Task: estimate the r2SCAN shifted to the HSE06 gap result for NiCm6Si2S14 (P3).
Answer: refractive index at 589 nm (across c) 2.68 and refractive index at 589 nm (along c) 2.65